First-principles data

| Compound | Case | Theory | Cubic anharmonicity of the forces at classical thermal amplitudes as a percentage of the harmonic term | Γ_4ph as a percentage of Γ_total for heat-carrying phonons | Percentage contribution of tunneling to thermal conductivity |
|---|---|---|---|---|---|
| beta-MgSO4 | absolute temperature 300 K | r2SCAN | 12 | 11 | 5 |